First-principles data

r²SCAN+rVV10 predicts that a free-standing HfO2 slab (parent phase: tetragonal P42/nmc, orientation: (110), cation layers: 6) (hkl for a 3.6 × 3.6 × 5.2 Å cell, surface substitution of 1 × (2 N for 3 O) per 26 Å² cell per side) (remark: not checked against measurements; it may have no barrier to the lower form; only metastable) has a surface energy γ (mean of both faces, relative to the crystal and free NH3 and H2O at 0 K) of 5.31 J/m^2, a formation energy relative to bulk monoclinic P21/c and gas-phase NH3 and H2O at 0 K of 1564.4 meV per cation, a ΔE above the lowest-energy configuration found for the same film of 48 meV per cation and an absolute difference in E_vac between the top and bottom surfaces of 0.00 eV.